With harmonic phonons (r2SCAN, with PBEsol+U's Born charges), we obtain for CuAl3O6 (R-3) a r2SCAN wavenumber of the lowest Γ-point optical phonon (negative when imaginary) of 189 1/cm, a highest Γ-point phonon frequency without LO-TO splitting (r2SCAN) of 783 1/cm, a softest cell-doubling zone-boundary phonon in r2SCAN (imaginary frequencies given as negative) of 96 1/cm, a r²SCAN minimum phonon frequency (negative if imaginary, otherwise set to 0) of 0 1/cm, a maximum phonon energy ħω_max (r²SCAN) of 821 1/cm and an average phonon frequency (r2SCAN) of 465 1/cm.
With r2SCAN, harmonic, we obtain for ScTaGe (#129) a r2SCAN wavenumber of the lowest Γ-point optical phonon (negative when imaginary) of 128 1/cm, a highest Γ-point phonon frequency without LO-TO splitting (r2SCAN) of 239 1/cm, a softest cell-doubling zone-boundary phonon in r2SCAN (imaginary frequencies given as negative) of 45 1/cm, a r²SCAN minimum phonon frequency (negative if imaginary, otherwise set to 0) of 0 1/cm, a maximum phonon energy ħω_max (r²SCAN) of 244 1/cm and an average phonon frequency (r2SCAN) of 174 1/cm.
Calculations on Ba10CuB5N12 (#121) with r2SCAN+rVV10, harmonic yield a r2SCAN wavenumber of the lowest Γ-point optical phonon (negative when imaginary) of -7 1/cm, a highest Γ-point phonon frequency without LO-TO splitting (r2SCAN) of 1710 1/cm and a maximum phonon energy ħω_max (r²SCAN) of 1715 1/cm.
With r2SCAN+rVV10, harmonic, we obtain for InTe2 (#164) a r2SCAN wavenumber of the lowest Γ-point optical phonon (negative when imaginary) of 91 1/cm, a highest Γ-point phonon frequency without LO-TO splitting (r2SCAN) of 137 1/cm, a softest cell-doubling zone-boundary phonon in r2SCAN (imaginary frequencies given as negative) of -32 1/cm, a r²SCAN minimum phonon frequency (negative if imaginary, otherwise set to 0) of -32 1/cm and a maximum phonon energy ħω_max (r²SCAN) of 140 1/cm.